Simulation summary

formula; system; method; remark; result
Pd2 cluster adsorbed on clean RuAl(110); lowest form found, unreacted with the surface; r²SCAN+rVV10; "this method missed its lab check; the program warned about an electronic state; the slab's magnetism may be an artefact; this method wrongly makes the bulk metal magnetic"; ΔE per atom relative to bulk metal 0.09 eV
baddeleyite-type HfO2; sulfur–nitrogen defect pair (S_O–N_O), charge +1, at a 3-fold site of O, C1 symmetry, atom: the defect's N, with 1 S, 3 Hf and 1 O as neighbours; r²SCAN; -; "largest principal self-force constant with all other atoms frozen 31.6 eV/Å²; self-force constant along the middle principal axis with the rest of the lattice frozen 18.0 eV/Å²; smallest eigenvalue of the on-site force-constant matrix with all other atoms held fixed 10.5 eV/Å²"
amorphous multicomponent oxide with In, Ga and Zn cations in a mole ratio of 2:1:1; metal with a share of the trapped electrons at an O vacancy (charge 0); r²SCAN ΔSCF; "not checked against measurements; a learned potential made the glass; some sites may ionize in a larger cell; some sites include a lasting rearrangement of the glass"; "In 3d binding energy minus its mean value in the defect-free film (averaged over 35 In sites) -0.28 eV; min. ΔBE(In 3d) (35 In sites, vs. mean In BE of the defect-free film) -0.88 eV; shift in In 3d core-electron binding energy (ΔCEBE) from the In average of the film without defects, maximum of 35 indium sites 0.15 eV; 1-sigma scatter of the In 3d core-electron binding energy shift (ΔCEBE) across 35 sites where the atom concerned is indium 0.25 eV; mean shift in In 3d core-electron binding energy (ΔCEBE) across the 20 sites whose first coordination shell is 4 O, measured from the In average in the defect-free film -0.23 eV"
P21/c Hf0.75Zr0.25O2 with 6.25% of the cations replaced by Ba, charge-balanced by O vacancies at 3.12% site concentration; stress-free, one quasi-random Hf23Zr7Ba2O62 cell; r²SCAN+rVV10; not checked against measurements; "smallest pseudocubic lattice constant 5.083 Å; intermediate pseudo-cubic cell parameter 5.257 Å; length of the longest pseudocubic cell edge 5.275 Å"
cleavage of the Si–N bond of the silicon nitride cluster model Si(NH2)2(OH)-NHSiH3 by H3PO4 in aqueous solution; 3 further explicit waters, etchant at 1 mol/L, associative path; ωB97M-V/SMD//B3LYP-D4; this method missed its lab check; "free energy of adduct intermediate IM3 with respect to the isolated reactants at 25 °C -37.9 kJ mol⁻¹; ΔG_TS4 relative to the sum of the isolated reactants (transfer of 3 H, T = 25 °C) -1.9 kJ mol⁻¹; G(INT4, adduct) − G(separated reactants) at 25 °C -51.9 kJ mol⁻¹; Gibbs free energy of the fifth transition state (Si–N bond cleavage) relative to the separated reactants at 25 °C -20.3 kJ mol⁻¹"
Ta_Mg-doped MgZnO2 (Pmc21) at 6.25% site fraction, 1.3×10²¹ Ta/cm³; ordered alloy, periodic array of neutral dopants, at the undoped r2SCAN lattice, site symmetry 1, no spin-orbit coupling; HSE06 on r²SCAN geometries; "not checked against measurements; another form is close in energy, and other methods may prefer it; one dopant per cell can't show mixed charge states"; number of free electrons per dopant atom 1
(0001)-oriented β-Si3N4 covered by NH2 and NH species at respective areal densities of 6.0 and 6.0 per nm²; "etch step (*N)GeF3 + HF(g) → *NH + GeF4(g) (HF breaking the last Ge-N back bond; once the site has reacted with 2 HF; Ge in place of the reacting Si atom; the site also has a dative bond to *NH; the site also has a dative bond to *NH2), 1.50 nm² cell"; r²SCAN+rVV10; "not checked against measurements; the reference surface relaxed to a lower form"; adsorption energy of the pre-reaction complex (negative if exothermic) -0.75 eV
InGaAs2; Ga recoil, CuAu-ordered zinc blende structure, bonded to 4 As, 144-atom cell at 0 K, kicked along [0.33 -1 -0.5], 25° from pointing at a bonded neighbour, on a line that passes 1.0 Å from the As atom 2.3 Å ahead; r²SCAN molecular dynamics; -; "maximum PKA displacement at a recoil energy of 6.91 eV 1.54 Å; maximum PKA displacement at a recoil energy of 8.29 eV 2.00 Å; maximum PKA displacement at a recoil energy of 9.95 eV 2.46 Å; maximum PKA displacement at a recoil energy of 10.9 eV 2.65 Å; maximum PKA displacement at a recoil energy of 11.9 eV 2.80 Å; maximum PKA displacement at a recoil energy of 14.3 eV 3.04 Å"